Simulation summary

A neutral vacancy on the iron sublattice in Heusler Fe2MnSi was studied in r2SCAN, where its change in net magnetic moment per vacancy equals 0.27 μB.
A neutral O vacancy in Mg5Al7O16 [P2/m] was studied in r2SCAN, where its change in net magnetic moment per vacancy equals -1.94 μB.